Calculations on BiAsSe3 (space group P21/m) with HSE06+SOC yield an undoped electrical conductivity over relaxation time at 300 K of 5.6e-06 ×10¹⁸ per Ω m s. With HSE06+SOC, we obtain for GeSbS (space group Pnna) an intrinsic σ/τ along the a axis at 900 K of 4.7e-05 ×10¹⁸ per Ω m s, an intrinsic b-axis conductivity normalised by the relaxation time τ at 900 K of 6.1e-05 ×10¹⁸ per Ω m s and a σcc/τ at zero doping and T = 900 K of 6.3e-05 ×10¹⁸ per Ω m s. With HSE06+SOC, we obtain for MgPd2PtO6 (space group Cmmm) an intrinsic σ/τ along the a axis at 300 K of 0.0013 ×10¹⁸ per Ω m s, an intrinsic σ/τ along the a axis at 600 K of 0.096 ×10¹⁸ per Ω m s, an intrinsic σ/τ along the a axis at 900 K of 0.52 ×10¹⁸ per Ω m s, an intrinsic b-axis conductivity normalised by the relaxation time τ at 300 K of 0.0016 ×10¹⁸ per Ω m s, an intrinsic b-axis conductivity normalised by the relaxation time τ at 600 K of 0.078 ×10¹⁸ per Ω m s and an intrinsic b-axis conductivity normalised by the relaxation time τ at 900 K of 0.38 ×10¹⁸ per Ω m s. Calculations on CdC6O4Cl2·3H2O (space group C2/c) with r2SCAN+SOC (remark: The undoped crystal's own electrons and holes change the coefficient by 10 μV/K or more up to 10¹⁸ per cm³ at 900 K, and the second set's often at heavier doping and lower temperature too. Those values hang on the gap, and on giving electrons and holes the same relaxation time. r2SCAN usually makes a gap too narrow. HSE06 gives these bands a gap of 2.11 eV; The holes are so heavy that they may hop rather than move in bands, which the calculation assumes) yield an undoped electrical conductivity over relaxation time along the best-conducting direction at 600 K of 2.1e-05 ×10¹⁸ per Ω m s, a σ2/τ (undoped, 600 K) of 1.4e-05 ×10¹⁸ per Ω m s and an undoped conductivity-to-relaxation-time ratio in the third most conductive principal direction at 600 K of 9.3e-06 ×10¹⁸ per Ω m s. With r2SCAN+SOC, we obtain for Sr3Ag2Sc2O5S2 (space group I4/mmm) an intrinsic σ/τ along the a axis at 900 K of 7.9e-05 ×10¹⁸ per Ω m s and a σcc/τ at zero doping and T = 900 K of 1.4e-05 ×10¹⁸ per Ω m s. With HSE06+SOC, we obtain for Y6Ge3S14 (space group P3) an intrinsic σ/τ along the a axis at 900 K of 2.5e-05 ×10¹⁸ per Ω m s and a σcc/τ at zero doping and T = 900 K of 0.00011 ×10¹⁸ per Ω m s. Calculations on RuBi4I2 (ruthenium bismuth iodide) (space group I4/m) with r2SCAN+SOC (remark: The undoped crystal's own electrons and holes change the coefficient by 10 μV/K or more up to 10¹⁹ per cm³ at 600 K and up to 10²⁰ at 900 K, and the second set's often at heavier doping and lower temperature too. Those values, of which some even have their sign reversed, hang on the gap, and on giving electrons and holes the same relaxation time. r2SCAN usually makes a gap too narrow. HSE06 gives these bands a gap of 0.83 eV) yield an intrinsic σ/τ along the a axis at 300 K of 3.4e-05 ×10¹⁸ per Ω m s and a σcc/τ at zero doping and T = 300 K of 4.8e-05 ×10¹⁸ per Ω m s. With HSE06+SOC, we obtain for Ba3Al2P4 (barium aluminum phosphide) (space group Pnma) an intrinsic σ/τ along the a axis at 900 K of 5.7e-05 ×10¹⁸ per Ω m s and an intrinsic b-axis conductivity normalised by the relaxation time τ at 900 K of 1.7e-05 ×10¹⁸ per Ω m s. With HSE06+SOC, we obtain for sulvanite VCu3S4 (space group P-43m) an undoped electrical conductivity over relaxation time at 900 K of 6.5e-05 ×10¹⁸ per Ω m s. Calculations on Bi2Ba3Te2S4 (space group R-3m) with r2SCAN+SOC (remark: The undoped crystal's own electrons and holes change the coefficient by 10 μV/K or more up to 10¹⁸ per cm³ at 300 K, up to 10¹⁹ at 600 K and up to 10²⁰ at 900 K, and the second set's often at heavier doping and lower temperature too. Those values, of which some even have their sign reversed, hang on the gap, and on giving electrons and holes the same relaxation time. r2SCAN usually makes a gap too narrow. HSE06 gives these bands a gap of 0.33 eV) yield a σcc/τ at zero doping and T = 300 K of 0.00019 ×10¹⁸ per Ω m s, a σcc/τ at zero doping and T = 600 K of 0.0013 ×10¹⁸ per Ω m s and a σcc/τ at zero doping and T = 900 K of 0.0022 ×10¹⁸ per Ω m s. Calculations on AgCuIn2Se4 (space group I-42m) with HSE06+SOC yield an intrinsic σ/τ along the a axis at 300 K of 1.4e-05 ×10¹⁸ per Ω m s and a σcc/τ at zero doping and T = 300 K of 1.3e-05 ×10¹⁸ per Ω m s. Calculations on AuLaBaTeSe2 (space group Cmcm) with r2SCAN+SOC yield an undoped electrical conductivity over relaxation time at 600 K of 1.1e-05 ×10¹⁸ per Ω m s. Calculations on Ga5As3S3 (space group Pmm2) with r2SCAN+SOC yield an undoped electrical conductivity over relaxation time at 600 K of 1.5e-05 ×10¹⁸ per Ω m s. With HSE06+SOC, we obtain for Sr3Mo2N6 (strontium molybdenum nitride) (space group Imm2) an intrinsic σ/τ along the a axis at 900 K of 0.00013 ×10¹⁸ per Ω m s and a σcc/τ at zero doping and T = 900 K of 3.9e-05 ×10¹⁸ per Ω m s. Calculations on NbS8P2 (space group Cmce) with r2SCAN+SOC (remark: The undoped crystal's own electrons and holes change the coefficient by 10 μV/K or more up to 10¹⁸ per cm³ at 900 K, and the second set's often at heavier doping and lower temperature too. Those values hang on the gap, and on giving electrons and holes the same relaxation time. r2SCAN usually makes a gap too narrow. HSE06 gives these bands a gap of 2.25 eV; The holes are so heavy that they may hop rather than move in bands, which the calculation assumes) yield an intrinsic b-axis conductivity normalised by the relaxation time τ at 900 K of 0.00061 ×10¹⁸ per Ω m s. Calculations on disodium diselenide (space group P63/mmc) with HSE06+SOC yield an undoped electrical conductivity over relaxation time at 600 K of 1.6e-05 ×10¹⁸ per Ω m s. Calculations on VFeRuAl (space group F-43m) with HSE06+SOC yield an undoped electrical conductivity over relaxation time at 300 K of 1.9e-06 ×10¹⁸ per Ω m s. With r2SCAN+SOC, we obtain for Ga4CdAs4Se (space group R3m) (remark: The undoped crystal's own electrons and holes change the coefficient by 10 μV/K or more up to 10¹⁸ per cm³ at 900 K, and the second set's often at heavier doping and lower temperature too. Those values hang on the gap, and on giving electrons and holes the same relaxation time. r2SCAN usually makes a gap too narrow. HSE06 gives these bands a gap of 1.04 eV) an undoped electrical conductivity over relaxation time at 300 K of 3.2e-06 ×10¹⁸ per Ω m s. With r2SCAN+SOC, we obtain for CuAgBa2S2F2 (space group P-4m2) an intrinsic σ/τ along the a axis at 900 K of 6.8e-05 ×10¹⁸ per Ω m s and a σcc/τ at zero doping and T = 900 K of 3.5e-05 ×10¹⁸ per Ω m s. With r2SCAN+SOC, we obtain for AuSb2S2 (space group P21/m) (remark: The undoped crystal's own electrons and holes change the coefficient by 10 μV/K or more up to 10²¹ per cm³ at 300 K, up to 10²¹ at 600 K and up to 10²¹ at 900 K, and the second set's often at heavier doping and lower temperature too. Those values hang on the overlap, and on giving electrons and holes the same relaxation time. r2SCAN can close a real gap. HSE06 gives these bands no gap) a σ2/τ (undoped, 300 K) of 70 ×10¹⁸ per Ω m s. With r2SCAN+SOC, we obtain for α-titanium aluminium carbide 312 (remark: The undoped crystal's own electrons and holes change the coefficient by 10 μV/K or more up to 10²¹ per cm³ at 300 K, up to 10²¹ at 600 K and up to 10²¹ at 900 K, and the second set's often at heavier doping and lower temperature too. Those values hang on the overlap, and on giving electrons and holes the same relaxation time. r2SCAN can close a real gap. HSE06 gives these bands no gap) a σcc/τ at zero doping and T = 300 K of 57 ×10¹⁸ per Ω m s, a σcc/τ at zero doping and T = 600 K of 62 ×10¹⁸ per Ω m s and a σcc/τ at zero doping and T = 900 K of 68 ×10¹⁸ per Ω m s. Calculations on tungsten(IV) telluride (space group P-6m2) with r2SCAN+SOC (remark: The undoped crystal's own electrons and holes change the coefficient by 10 μV/K or more up to 10¹⁹ per cm³ at 900 K, and the second set's often at heavier doping and lower temperature too. Those values hang on the gap, and on giving electrons and holes the same relaxation time. r2SCAN usually makes a gap too narrow. HSE06 gives these bands a gap of 0.97 eV) yield a σcc/τ at zero doping and T = 600 K of 0.0011 ×10¹⁸ per Ω m s and a σcc/τ at zero doping and T = 900 K of 0.023 ×10¹⁸ per Ω m s. Calculations on Cd5TeSe4 (space group P3m1) with HSE06+SOC yield a σcc/τ at zero doping and T = 300 K of 8.3e-06 ×10¹⁸ per Ω m s, a σcc/τ at zero doping and T = 600 K of 0.0051 ×10¹⁸ per Ω m s and a σcc/τ at zero doping and T = 900 K of 0.049 ×10¹⁸ per Ω m s. Calculations on BiScS3 (bismuth scandium sulfide) (space group P21/m) with HSE06+SOC yield an undoped electrical conductivity over relaxation time at 600 K of 1e-05 ×10¹⁸ per Ω m s. With r2SCAN+SOC, we obtain for ZnBa2SbP (space group P21/m) (remark: The undoped crystal's own electrons and holes change the coefficient by 10 μV/K or more up to 10¹⁸ per cm³ at 600 K and up to 10¹⁹ at 900 K, and the second set's often at heavier doping and lower temperature too. Those values hang on the gap, and on giving electrons and holes the same relaxation time. r2SCAN usually makes a gap too narrow. HSE06 gives these bands a gap of 0.92 eV) an undoped conductivity-to-relaxation-time ratio in the third most conductive principal direction at 300 K of 5.8e-06 ×10¹⁸ per Ω m s. Calculations on GeSi2S6 (space group C2/c) with r2SCAN+SOC yield an undoped electrical conductivity over relaxation time at 900 K of 1.7e-05 ×10¹⁸ per Ω m s. Calculations on Sr4Bi2S (strontium bismuth sulfide) (space group Cmce) with r2SCAN+SOC (remark: The undoped crystal's own electrons and holes change the coefficient by 10 μV/K or more up to 10¹⁸ per cm³ at 900 K, and the second set's often at heavier doping and lower temperature too. Those values hang on the gap, and on giving electrons and holes the same relaxation time. r2SCAN usually makes a gap too narrow. HSE06 gives these bands a gap of 0.62 eV) yield an intrinsic σ/τ along the a axis at 300 K of 2.3e-06 ×10¹⁸ per Ω m s and an intrinsic b-axis conductivity normalised by the relaxation time τ at 300 K of 2.8e-06 ×10¹⁸ per Ω m s. Calculations on Be4Te3Se (space group P-4m2) with r2SCAN+SOC yield an intrinsic σ/τ along the a axis at 900 K of 1.6e-05 ×10¹⁸ per Ω m s and a σcc/τ at zero doping and T = 900 K of 9.5e-06 ×10¹⁸ per Ω m s. With HSE06+SOC, we obtain for half-Heusler VRuSb (space group F-43m) an undoped electrical conductivity over relaxation time at 600 K of 0.00090 ×10¹⁸ per Ω m s and an undoped electrical conductivity over relaxation time at 900 K of 0.050 ×10¹⁸ per Ω m s. Calculations on MgCd4Te5 (magnesium cadmium telluride) (space group I-4m2) with r2SCAN+SOC yield an undoped electrical conductivity over relaxation time at 600 K of 1.7e-05 ×10¹⁸ per Ω m s. Calculations on KC3O3 (space group Fddd) with HSE06+SOC yield an intrinsic σ/τ along the a axis at 900 K of 0.00010 ×10¹⁸ per Ω m s, an intrinsic b-axis conductivity normalised by the relaxation time τ at 900 K of 9.2e-05 ×10¹⁸ per Ω m s and a σcc/τ at zero doping and T = 900 K of 0.00013 ×10¹⁸ per Ω m s. Calculations on Cd5OS4 (space group I-4m2) with HSE06+SOC yield an intrinsic σ/τ along the a axis at 900 K of 0.00016 ×10¹⁸ per Ω m s and a σcc/τ at zero doping and T = 900 K of 0.00015 ×10¹⁸ per Ω m s.